Q: What does rev-vdW-DF2 give for WF6(ads) on bare cubic-phase TaN(100), distorted (molecular adsorption, coverage 0.65 nm⁻²) (remark: the thin slab distorts; the surface is metastable, as it has a lower form; a bond of the surface opens)?
A: The d_min(W_ads-Ta_surf) is 2.58 Å.